Computed values

optB88-vdW//rev-vdW-DF2 gives Sc(cyclo[CCHCHCHCH])Cp adsorbed on Al/Sc-terminated Al3Sc(111) (remark: the same calculation in rev-vdW-DF2 missed its lab check) an energy of formation from Sc(s), CH$_4$(g) and H$_2$(g) of 7.89 eV.